Simulation summary

With r2SCAN+rVV10//rev-vdW-DF2, we obtain for SiHF adsorbed on Mo(111) (remark: the same calculation in rev-vdW-DF2 missed its lab check; some starts fell apart, so it may be short-lived) a ΔE_f (vs. HF(g), SiH4(g), H2(g)) of -3.50 eV.

Calculations on the loss of one H atom from adsorbed CH2C(C)NCHC to the Ni(111) surface, leaving CHC(C)NCHC* and H* with optB88-vdW//rev-vdW-DF2 (remark: not checked against measurements) yield a reaction energy with each species adsorbed separately of 0.12 eV.

Calculations on interstitial Ag in zinc-blende GaAs (No. 216) with HSE06 + a hydrogenic model with r2SCAN's band mass (remark: a lower state may be missing; spin-orbit coupling matters here, and is left out; less sure for a partly filled d or f shell; this method missed its lab check) yield a (+/0) defect level above the top of the valence band of 1.36 eV and a (+/0) defect level below the bottom of the conduction band of 0.00 eV.

Calculations on the Ta(CH3)_ads → Ta_ads + CH3_ads step on the Al-terminated Al3Ta(110) surface with optB88-vdW//rev-vdW-DF2 (remark: this method puts whole depositions too far uphill) yield a reaction energy with each species adsorbed separately of 0.43 eV.

With harmonic transition-state theory on RPBE//rev-vdW-DF2, we obtain for Ir(PF3)2* → Ir(PF3)* + PF3* on Ir(111) (remark: the saddle has no imaginary mode on a rigid slab) a log10 k_fwd (s⁻¹) at 200 °C of 5.6, a log10 k_fwd (s⁻¹) at 300 °C of 6.8, a log10 k_fwd (s⁻¹) at 400 °C of 7.6 and a log₁₀(k_−1/s⁻¹), reverse step, per site with θ = 1 for each reacting adsorbate, T = 300 °C of 7.2.

With PBEsol ΔSCF on HSE06 geometries, we obtain for an O atom (bonded to 2 Ge at 1.83 to 1.84 Å and 1 Hf at 2.17 Å; 0.4 Å into the Ge from the interface) in a stack of HfO2/Ge(001) (remark: atoms' shifts narrowly missed their lab check; one small model of the interface; includes this model's interface dipole) an O 1s chemical shift from the average binding energy in the bulk-like region of the amorphous HfO2 of 1.00 eV, an O 1s XPS shift (initial-state part, referenced to the average peak position inside the amorphous HfO2 film) of 1.35 eV and a screening contribution to the O 1s binding energy shift relative to the average in the amorphous HfO2 interior of -0.35 eV.

With r2SCAN + Landauer transport, we obtain for the fcc Ir(111) / melt-quenched Ta3SiN2 (≈ 10 Å) / fcc Ir(111) trilayer (the lowest in energy of 3 small samples, listed from the bottom up, close-packed rows parallel, the two leads aligned) (remark: this method missed its lab check on sharp joins of pure metals; a learned potential made the glass) a Sharvin-corrected specific resistance of 4.54 fΩ m², a 1 − T̄ (T̄ = mean electron transmission probability) of 89.6 % and a ballistic Landauer conductance per unit area of 0.1973 ×10¹⁵ S/m².

With r2SCAN+rVV10, we obtain for the band of the bend of GeH bonded to three Ge (2 modes per cell) at the reacting site before the step O-H* + MoO2Cl2 → O-MoO2Cl* + HCl on OH/H-terminated Ge(100)-(2×1) (one of each per dimer, all OH on the same side of the dimer row) (1.3 nm² cell) an intensity-weighted average harmonic wavenumber of 546 cm^-1 and a harmonic frequency ω of the deuterated analog (D for H) of 390 cm^-1.